Computed values

## niobium disilicide (NbSi2) (P6222), interstitial C, under 1 bar each of CH4 and H2, if no compound forms
r²SCAN+rVV10 on rescaled r²SCAN geometries results
remark: not checked against measurements
log₁₀ ceq (dissolved C atoms per host atom, T = 100 °C): -43.5
log₁₀ ceq (dissolved C atoms per host atom, T = 400 °C): -21.8
log₁₀ ceq (dissolved C atoms per host atom, T = 800 °C): -11.6